First-principles data

1. orthorhombic Al6 Cu2 Ru1 (Cmmm, No. 65): GGA-PBEsol cell volume per atom 16.1 Å³/atom